Computed values

## scandium in aluminum at 600 K
r²SCAN results
solute misfit volume: 8.39 Å3